vdW-DF-C09 predicts that TaNbO3Se (space group P31m) (remark: doubtful: it includes the strain energy of another functional's geometry) has an E_mix (ref. Ta2O3Se and Nb2O3Se, both P3m1) of -4.562 meV per atom.